First-principles data

Within r2SCAN, CsSnCl3 (space group R3c, no. 161) is found to have an E_f of -1.65 eV/atom.

LaTeI (space group Pmmn, no. 59) was studied in r2SCAN, where its E_f equals -1.80 eV/atom.

Within r2SCAN, Mg3In (space group Fm-3m, no. 225) is found to have an E_f of -0.06 eV/atom.

When Bi2O3 (monoclinic, P21/c) is measured, the formation enthalpy is -574 kJ/mol (298 K). Bi2O3 (space group P-3m1, no. 164) was studied in r2SCAN, where its E_f equals -1.18 eV/atom.

Within r²SCAN+rVV10, Sc2Te9 (space group C2/m, no. 12) (non-spin-polarized) is found to have an E_f of -0.52 eV/atom.

Hg2CdCl4 (space group C2/m, no. 12) was studied in HSE06+D3, where its E_f equals -0.89 eV/atom.

As measured, ScI3 (R-3) has a formation enthalpy of -1.43 eV/atom (FeCl3 type, 298 K). Within r²SCAN+rVV10, ScI3 (space group R-3) is found to have an E_f of -1.44 eV/atom.

In the lab, CaP2O6 (amorphous) shows a formation enthalpy of -587 kcal/mol (298 K). Within r2SCAN, CaP2O6 (space group Pbca, no. 61) (non-spin-polarized) is found to have an E_f of -2.69 eV/atom.